Simulation summary

Q: What does PET-OMat-S (machine-learned potential) give for PdNiGe₂ (space group P2₁/m)?
A: The G_H is 44.70 GPa and the Young's modulus (Voigt–Reuss–Hill average) is 119.7 GPa.